Simulation summary

We ran HSE12 on monoclinic BeSnPBi in Cc, No. 9 and found that its calculated band-gap energy is 0.58 eV.
We ran HSE06 on Pd3Au3Ag3InSn5 in R3 and found that its calculated band-gap energy is 0.00 eV.
When a (001) film of MnNi2 (about 11 Å thick ({100} on the underlying cubic axes), with Co for the outermost Mn) is calculated with BEEF-vdW, the calculated band-gap energy is 0.00 eV.
When a (1 0 1) slab of tetragonal IrNi$_{4}$ in I4/m, No. 87 (9.0 Å slab) is calculated with optPBE-vdW, the calculated band-gap energy is 0.00 eV.
When a (10$\bar{1}$0) slab of hexagonal YPd$_{2}$Sb in P6$_{3}$/mmc, No. 194 (11.7 Å slab) is calculated with HSE03, the calculated band-gap energy is 0.00 eV.
When a (0 0 1) slab of orthorhombic MgHf$_{2}$O$_{5}$ in Cmcm, No. 63 (15.5 Å slab) is calculated with HSE06@PBE, the calculated band-gap energy is 5.20 eV.
When tetragonal SrCo$_{2}$Sb$_{2}$ in I4/mmm, No. 139 is calculated with HISS, the calculated band-gap energy is 0.00 eV.
We ran HSE06 on a (100) slab of Ba$_{2}$CdB$_{2}$O$_{6}$ (~8 Å thick, outermost Ba replaced by Ca) and found that its calculated band-gap energy is 4.06 eV.
When monoclinic HfZr$_{2}$S$_{2}$Te$_{2}$Se$_{2}$ in Cm, No. 8 is calculated with HSE12s, the calculated band-gap energy is 0.00 eV.
When tetragonal Mg$_{2}$CdZn$_{2}$S$_{5}$ in I$\bar{4}$m2, No. 119 is calculated with PBEsol+U, the calculated band-gap energy is 2.29 eV.
When orthorhombic Ta$_{2}$NbGaN in Cmc2$_{1}$, No. 36 is calculated with HSE06, the calculated band-gap energy is 0.00 eV.
We ran HSE06 on orthorhombic TaV$_{5}$CrGa in Pmm2, No. 25 and found that its calculated band-gap energy is 0.00 eV.
We ran r2SCAN+D3(BJ)+SOC on a (0001) slab of trigonal Ca$_{2}$Pd$_{6}$Sn in P$\bar{3}$m1, No. 164 (6.0 Å slab) and found that its calculated band-gap energy is 0.00 eV.
We ran r2SCAN+D3(BJ)-ATM on a (0 1 0) slab of double perovskite MgLa$_{2}$PtO$_{6}$ (5.6 Å slab) and found that its calculated band-gap energy is 0.66 eV.
When orthorhombic Ni$_{3}$Sn$_{2}$In in Cmcm, No. 63 is calculated with r²SCAN, the calculated band-gap energy is 0.00 eV.
When a (1 1 0) slab of orthorhombic Ca$_{3}$PbH$_{2}$ in Cmcm, No. 63 (13.9 Å slab) is calculated with HSEsol, the calculated band-gap energy is 0.34 eV.